- a free-standing (110) film of 6 cation layers cut from monoclinic (P21/c) ZrO2, bare: r2SCAN+rVV10 (remark: not checked against measurements) effective coordination number in cation layer 1 (counted from the surface, mean of both faces) 5.3, effective coordination number in cation layer 2 (counted from the surface, mean of both faces) 6.5, effective coordination number in cation layer 3 (counted from the surface, mean of both faces) 6.7
- unsupported 6-cation-layer Hf0.5Zr0.5O2 (100) slab cleaved from the monoclinic P21/c phase, alternating Hf/Zr layers, coverage of 2 HF per 27 Å² surface cell on each side: r2SCAN+rVV10 (remark: not checked against measurements) effective coordination number in cation layer 1 (counted from the surface, mean of both faces) 6.5, effective coordination number in cation layer 2 (counted from the surface, mean of both faces) 6.8, effective coordination number in cation layer 3 (counted from the surface, mean of both faces) 6.7
- unsupported 8-cation-layer HfO2 (010) slab cleaved from the monoclinic P21/c phase, no adsorbates: r2SCAN+rVV10 (remark: not checked against measurements) effective coordination number in cation layer 1 (counted from the surface, mean of both faces) 5.3, effective coordination number in cation layer 2 (counted from the surface, mean of both faces) 6.5, effective coordination number in cation layer 3 (counted from the surface, mean of both faces) 6.6, effective coordination number in cation layer 4 (counted from the surface, mean of both faces) 6.7